Simulation summary

| compound | symmetry | system | functional | remark | result |
|---|---|---|---|---|---|
| W diffusion along the Σ13 symmetric tilt grain boundary of bcc Mo with boundary plane (510) and tilt axis [001] | - | - | PBEsol | the same calculation in r2SCAN missed its lab check; may depend on the cell's width | activation energy in the easiest direction minus the bulk's -1.85 eV; activation energy in the easiest direction minus the bulk's, plus the segregation energy -1.86 eV |
| amorphous InGaZnO4 with 6.9 OH per nm² | - | surface In atom (bonded to 5 O, and to O of the adsorbate; 1.2 Å below the adsorbate-free surface's top heavy atom) beside the adsorbed product of the step O-Sn(OMe)3* + H2O → O-Sn(OH)(OMe)2* + MeOH (earlier: Sn(OMe)4 monomer binds at O-H and loses OMe as MeOH), coverage 0.86 per nm² | HSE06 ΔSCF on r²SCAN+rVV10 geometries | its lab check passed, but had no case like this; one small patch, and a learned potential made the glass; the surface is metastable, as it has a lower form; its calibration, in a metal, may not carry over; the product may have lower forms | core-level In 3d5/2 binding energy (from the vacuum level of the adsorbate-free surface, calibrated to one measured line) 449.61 eV |
| Ti2AlN | P63/mmc | Y on Al's site | RPBE on r²SCAN geometries | not checked against measurements | solution energy (against bulk Y and bulk Al) 2.10 eV |
| bixbyite Y$_2$O$_3$ | - | Hf–Zr defect pair (HfY–ZrY), charge +1, spin 1/2, on the Y site with 6 O at a mean 2.28 Å and the Y site with 6 O at a mean 2.28 Å, about C1 symmetry, nucleus: Y with 6 O at 2.24 to 2.36 Å, 3.83 Å from the atom with the most spin | HSE06 | - | net spin on the atom (in its Voronoi cell) 0.084 electrons; net s spin on the atom (in its PAW sphere) 0.002 electrons; net p spin on the atom (in its PAW sphere) 0.012 electrons; net d spin on the atom (in its PAW sphere) 0.042 electrons; net f spin on the atom (in its PAW sphere) 0.004 electrons |
| amorphous oxide of Ga and Zn in the atomic ratio 5:1 | - | O atom (bonded to 2 Ga; 3.34 Å from the defect) at interstitial H (charge +1; as a hydroxyl; nearest metals Ga at 2.3 Å, Zn at 2.4 Å, Zn at 2.8 Å, Ga at 3.0 Å and Ga at 3.3 Å) | HSE06 on r²SCAN geometries | such values missed their lab check; a learned potential made the glass | quadrupole coupling C_Q of ¹⁷O 5.37 MHz |
| amorphous oxide of In and Zn in the atomic ratio 1:3 | - | Zn atom (bonded to 4 O; 3.53 Å from the defect) at an O vacancy (charge 0; the missing O was bonded to 1 In and 3 Zn; nearest metals Zn at 1.8 Å, Zn at 1.9 Å, In at 2.2 Å, Zn at 2.8 Å and Zn at 3.4 Å) | LAK on r²SCAN geometries | such values missed their lab check; a learned potential made the glass | quadrupole coupling C_Q of ⁶⁷Zn 16.8 MHz |
| a-Zr$_2$Al$_2$O$_7$ | - | one Ne atom | PBE0-D3(BJ) on r²SCAN+rVV10 geometries | not checked against measurements; a learned potential made the glass; in some cells counted from a lower form of the glass | barrier to permeation (highest point of the easiest path through the glass, relative to the free gas, median over 5 cells) 2.97 eV; barrier to diffusion (highest point of the easiest path through the glass, relative to the lowest site, median over 5 cells) 2.29 eV |
| GaAs(100)-(2×2), ending in As-S pairs | - | recoil ejection of Ga from the surface, kick along the outward normal to Ga, 3 Ga-As and 1 Ga-S bonds to the surface, 1.50 Å below the highest atom, 1.28 nm² cell at 0 K, one trajectory at 9.38 eV recoil | r²SCAN molecular dynamics | - | magnetic moment within the Ga's atomic spheres (at 10.19 fs) 0.00 μB; magnetic moment within the Ga's atomic spheres (at 21.97 fs) 0.00 μB; magnetic moment within the Ga's atomic spheres (at 35.38 fs) 0.14 μB; magnetic moment within the Ga's atomic spheres (at 47.48 fs) 0.18 μB; magnetic moment within the Ga's atomic spheres (at 62.59 fs) 0.05 μB; magnetic moment within the Ga's atomic spheres (at 78.1 fs) 0.02 μB |